compound	space group	case	method	remark	result
rhombohedral Cu3P2O8	R3	As replacing P (site 1 of 2), 1 out of 4	DFT-HSE06	not the ground state; doubtful	calculated maximum bandgap in the neighbourhood of the Fermi energy 3.353 eV
orthorhombic AlNbO4 (aluminum niobium oxide)	P21212	neutral O-site vacancy (next to 1 Al and 2 Nb), 24-atom supercell	DFT-HSE06	-	calculated maximum bandgap in the neighbourhood of the Fermi energy 2.570 eV; calculated energy gap between occupied and unoccupied states 1.085 eV
cubic K2MnCl6 (potassium manganese chloride)	Fm-3m	-	RS-DDH	-	calculated maximum bandgap in the neighbourhood of the Fermi energy 2.700 eV; calculated energy gap between occupied and unoccupied states 2.700 eV; largest local magnetic moment (spin contribution) 3.291 μB
tetragonal Zr3GeO8	I-42m	Ir replacing Ge, 1 out of 4	r²SCAN0	-	calculated maximum bandgap in the neighbourhood of the Fermi energy 3.627 eV; calculated energy gap between occupied and unoccupied states 3.627 eV; M_tot per cell 1 μB; largest local magnetic moment (spin contribution) 0.727 μB
trigonal ordered Ga0.75Al0.25Se	P3m1	-	r²SCAN0	-	calculated maximum bandgap in the neighbourhood of the Fermi energy 2.523 eV; calculated energy gap between occupied and unoccupied states 2.523 eV
monoclinic Cs2Pb2STe2	C2/m	neutral Pb on the S site, 28-atom supercell	DFT-HSE06	-	calculated maximum bandgap in the neighbourhood of the Fermi energy 0.716 eV; calculated energy gap between occupied and unoccupied states 0.716 eV; M_tot per cell 2 μB; largest local magnetic moment (spin contribution) 0.714 μB
triclinic MgPb6S7 (magnesium lead sulfide)	P-1	-	OFR2	-	calculated maximum bandgap in the neighbourhood of the Fermi energy 0.880 eV; calculated energy gap between occupied and unoccupied states 0.880 eV
tetragonal In2SSe2	I41md	Ga replacing In, 1 out of 12	DFT-HSE06	-	calculated maximum bandgap in the neighbourhood of the Fermi energy 2.312 eV; calculated energy gap between occupied and unoccupied states 2.312 eV